Simulation summary

AlMe3 adsorbed on Si(100)-(2×1), with one OH and one H on each dimer, and every OH on the same side of the row, coverage 0.85 per nm², reacted: split into AlC2H7O (with OH from the surface, on O) and CH3 (on Si), 1 Al-C bond opened by r²SCAN+rVV10 (remark: not checked against measurements; counts from the monomer, though the vapour can be largely dimers; other products may be lower) => adsorption energy of the reacted state relative to the gas-phase molecule (negative if exothermic) -1.91 eV
Cl<sub>2</sub> adsorbed on clean Ge(100)-(2×2), primitive cell, buckled dimers, coverage 0.78 per nm², reacted: split into 2 × Cl (on Ge), 1 Cl-Cl bond opened by rev-vdW-DF2//r²SCAN+rVV10 (remark: the same calculation in r2SCAN+rVV10 missed its lab check) => adsorption energy of the reacted state relative to the gas-phase molecule (negative if exothermic) -4.05 eV
CF/(2×2)-O/Ir(111) with a quarter monolayer of fcc-site O, coverage 0.98 per nm², reacted: split into CO (with O from the surface, on Ir) and F (on Ir), 1 C-F bond opened by vdW-DF2 (remark: not checked against measurements; other products may be lower) => adsorption energy of the reacted state relative to the gas-phase molecule (negative if exothermic) -5.64 eV
ZnEt2 adsorbed on fluorinated rutile TiO2(110), with 5.2 terminal F and 5.2 bridging F per nm², coverage 0.87 per nm², reacted: its Zn on 2 F and 1 O, rearranged, and in the adsorbate 1 Zn-C bond opened and 1 Zn-H and 1 C-C bonds formed by HSE06-D3//r²SCAN+rVV10 (remark: not checked against measurements; depends on the slab's thickness; the surface is metastable, as it has a lower form; other products may be lower) => adsorption energy of the reacted state relative to the gas-phase molecule (negative if exothermic) -2.38 eV
acetylacetone (enol) adsorbed on bare monoclinic HfO2(001), coverage 0.95 per nm², reacted: split into C5H7O2 (on Hf) and H (on O), 1 O-H bond opened by rev-vdW-DF2//r²SCAN+rVV10 (remark: the surface is metastable, as it has a lower form; other products may be lower) => adsorption energy of the reacted state relative to the gas-phase molecule (negative if exothermic) -3.57 eV
CoCp2 adsorbed on bare AlN(10-10), coverage 1.08 per nm², reacted: split into CoC10H8 (on Al and N) and 2 × H (on N), 3 Co-C and 2 C-H bonds opened by RPBE-D3//r²SCAN+rVV10 (remark: not checked against measurements; other products may be lower) => adsorption energy of the reacted state relative to the gas-phase molecule (negative if exothermic) -3.10 eV
SiH3(NMe2) adsorbed on dried amorphous SiO2, with strained, exposed Si and 1.4 free OH per nm², coverage 0.69 per nm², reacted: split into SiC2H8N (on O) and H (on Si), 1 Si-H bond opened by RPBE-D3//r²SCAN+rVV10 (remark: the same calculation in r2SCAN+rVV10 missed its lab check; one small patch, and a learned potential made the glass; the surface is metastable, as it has a lower form; other products may be lower) => adsorption energy of the reacted state relative to the gas-phase molecule (negative if exothermic) -2.94 eV
TiCl<sub>4</sub>(ads) on surface-fluorinated wurtzite-structure ZnO(10-10) with 11.9 F per 100 Å², coverage 0.75 per nm², reacted: split into TiCl3 (on F, O and Zn) and Cl (on Zn), 1 Ti-Cl bond opened by HSE06-D3//r²SCAN+rVV10 (remark: not checked against measurements; the surface is metastable, as it has a lower form; other products may be lower) => adsorption energy of the reacted state relative to the gas-phase molecule (negative if exothermic) -2.08 eV
H2O adsorbed on bare cubic TaN(100), distorted, coverage 0.65 per nm², reacted: split into OH (on Ta) and H (on N), 1 O-H bond opened by r²SCAN+rVV10 (remark: this method missed its lab check; the thin slab distorts; the surface is metastable, as it has a lower form; other products may be lower) => adsorption energy of the reacted state relative to the gas-phase molecule (negative if exothermic) -3.28 eV
NF3 adsorbed on bare W(110), coverage 0.88 per nm², reacted: split into N (on W) and 3 × F (on W), 3 F-N bonds opened by vdW-DF2 (remark: the same calculation in r2SCAN+rVV10 missed its lab check; other products may be lower) => adsorption energy of the reacted state relative to the gas-phase molecule (negative if exothermic) -11.78 eV
InMe3 adsorbed on bare NiSi(010), in the setting Pnma, whose b is the shortest axis, coverage 0.89 per nm², reacted: split into InCH3 (on Ni and Si) and 2 × CH3 (on Si), 2 In-C bonds opened by rev-vdW-DF2 (remark: not checked against measurements; the thin slab distorts; the surface is metastable, as it has a lower form; other products may be lower) => adsorption energy of the reacted state relative to the gas-phase molecule (negative if exothermic) -3.90 eV
F<sub>2</sub> on O-precovered Ru(0001) (quarter monolayer, hcp hollows, 2×2 periodicity), coverage 0.99 per nm², reacted: split into 2 × F (on Ru), 1 F-F bond opened by RPBE (remark: not checked against measurements) => adsorption energy of the reacted state relative to the gas-phase molecule (negative if exothermic) -5.47 eV
SiCl4 adsorbed on bare amorphous InGaZnO4, coverage 0.86 per nm², reacted: split into SiCl3 (on O and Zn) and Cl (on Ga), 1 Si-Cl bond opened by RPBE-D3//r²SCAN+rVV10 (remark: not checked against measurements; one small patch, and a learned potential made the glass; other products may be lower) => adsorption energy of the reacted state relative to the gas-phase molecule (negative if exothermic) -2.60 eV
HF on hydroxylated hexagonal La<sub>2</sub>O<sub>3</sub>(0001) at 10.0 OH nm⁻², coverage 0.83 per nm², reacted: split into F (on La) and H (on O), 1 F-H bond opened by rev-vdW-DF2//r²SCAN+rVV10 (remark: not checked against measurements; one of several forms of this termination; the surface is metastable, as it has a lower form; other products may be lower) => adsorption energy of the reacted state relative to the gas-phase molecule (negative if exothermic) -1.62 eV
TiCl4 adsorbed on bare CoSi2(111), ending in a Si-Co-Si trilayer, coverage 0.91 per nm², reacted: split into TiCl3 (on Co and Si) and Cl (on Co and Si), 1 Ti-Cl bond opened by vdW-DF2 (remark: not checked against measurements; other products may be lower) => adsorption energy of the reacted state relative to the gas-phase molecule (negative if exothermic) 0.09 eV
SiCl4 adsorbed on fluorinated bixbyite Y2O3(111), with 3.1 bridging F per nm², coverage 0.52 per nm², reacted: split into SiCl3 (on O and Y) and Cl (on Y), 1 Si-Cl bond opened by rev-vdW-DF2//r²SCAN+rVV10 (remark: not checked against measurements; other products may be lower) => adsorption energy of the reacted state relative to the gas-phase molecule (negative if exothermic) -2.87 eV